Simulation summary

| formula | functional | shortest adsorbate-to-substrate C–Rh bond distance [Å] | shortest adsorbate-to-substrate N–Rh bond distance [Å] | d_C–N of the adsorbed species [Å] |
|---|---|---|---|---|
| CN/Rh(211) adsorption system | rev-vdW-DF2 | 2.06 | 2.06 | 1.29 |